Simulation summary

Mg5ZnO6 [C2/m], F dopant on an O site (F_O) (next to 4 Mg and 2 Zn), 1-in-12 replacement by vdW-DF2 (remark: doubtful: it includes the strain energy of another functional's geometry) -> energy of substitution 1.31 eV
ZnO [F-43m], (110) surface, 11.3 Å film by HSE06@PBE -> VBM depth below vacuum 7.41 eV; vs measured: ZnO (P63mc): ionisation energy 7.82 eV (photothreshold)